Simulation summary

Calculations on a surface Hf atom (bonded to 6 O, and to F of the adsorbate; 1.0 Å below the adsorbate-free surface's top heavy atom) beside reacted ClF3 (split into ClF2 (on Hf and O) and F (on Hf)) on OH-terminated m-HfO2(001) (7.6 bridging OH nm⁻²) (coverage = 0.95/nm2) with r²SCAN on r²SCAN+rVV10 geometries (remark: other products may be lower) yield a ground-state q_Bader(Hf) of 2.68 e and a net Bader charge of the core-ionized hafnium atom, core-hole charge included of 2.86 e.

With DFT (r2SCAN), we obtain for vacancy-mediated migration of Hf in nickel silicide NiSi2 (Fm-3m, #225) (substitutional on the Ni site, paired with V_Ni) a q_Bader(Hf) at the transition state of 1.25 e, a μ(Hf) at the transition state of 0 μ_B, a transition-state relaxation volume of 13.5 Å^3, a shortest Hf–Si separation in the transition-state geometry of 2.52 Å and a shortest Hf–Ni separation in the transition-state geometry of 2.75 Å.

With DFT (r2SCAN), we obtain for the (Hf(Y) + Ca(Y)) complex in cubic Y2O3 (Ia-3, #206) (charge 0, on the Y site with 6 O at 2.25 to 2.33 Å and the Y site with 6 O at 2.28 Å, atom: Hf with 6 O at 2.05 to 2.21 Å, part of the defect) a Hf Bader charge q (ground state) of 2.60 e.